According to r²SCAN, RbK2PdF5 (P4/mbm) has a G of 15 GPa and an elastic modulus of 39 GPa.

At the r²SCAN level, MgNi2O4 (Fd-3m) shows a net magnetization of 0.29 μ_B/atom.

At the r²SCAN level, monoclinic Ti3ZrN5 (Cm) shows an E_form of -1.70 eV/atom.

At the r2SCAN+U level, LaCoO3 (P21/c) shows an energy above the convex hull of competing phases of -29 meV/atom.

At the PBE level, orthorhombic AuCd2I7 (I2_12_12_1) shows a net magnetization of 0.00 μ_B/atom.

At the r2SCAN+U level, triclinic LiGeSbO4 (P1) shows an E_form of -1.86 eV/atom.

According to r²SCAN, tetragonal WCrScO6 (P4_2nm) has an E_form of -2.79 eV/atom.

According to r2SCAN+U+rVV10, thortveitite-type Mn2As2O7 has a theoretical density of 4.46 g/cm^3 and an energy above the convex hull of competing phases of 1 meV/atom.